DFT results

Crystal; Symmetry; Case; Functional; Remark; Ordinary weak-field Hall coefficient at 295 K (negative if electron-like) (field along a) [×10⁻¹⁰ m³/C]; Ordinary weak-field Hall coefficient at 295 K (negative if electron-like) (field along b) [×10⁻¹⁰ m³/C]; Ordinary weak-field Hall coefficient at 295 K (negative if electron-like) (field along c) [×10⁻¹⁰ m³/C]; Ordinary weak-field Hall coefficient at 295 K (negative if electron-like) (averaged over directions) [×10⁻¹⁰ m³/C]
RuYB₂; Pnma, #62; r2SCAN-optimized geometry with lattice parameters b < a < c; r²SCAN + Boltzmann transport with a constant mean free path; this method missed its lab check; 3.11; 6.26; 3.43; 4.27